DFT results

Calculations on orthorhombic MgZnGa2Al2O8 in Imm2, No. 44 with GGA-PBEsol yield a density of 4.894 g/cm³, a mean distance to the nearest neighbour of 1.938 Å, a lattice constant a of 5.777 Å, a lattice constant b of 5.854 Å, a lattice constant c of 8.249 Å and a mean distance from Mg to its 4 nearest neighbours of 1.960 Å.